First-principles data

Compound & Symmetry & measured & Theory & Result \\
\hline
AuZr2 & I4/mmm & - & derived from r²SCAN, and from the RPA on the lowest face (on RPBE's orbitals, with r²SCAN's relaxation) & shear modulus × atomic spacing / surface energy (RPA) 7.22 \\
V & Im-3m & density 6110 kg/m³ (bcc, 292 K) & PBEsol & volumetric mass density 6.53 g cm⁻³; energy relative to the most stable decomposition products 0 meV per atom; electronic DOS g(EF) 1.71 per eV per atom \\
Ca2GePd3 & R-3m & - & r²SCAN+rVV10 & magnetic moment per atom 0.00 μ_B/atom \\
BiLaO3 & R3c & - & r2SCAN & magnetic moment per atom 0.00 μ_B/atom \\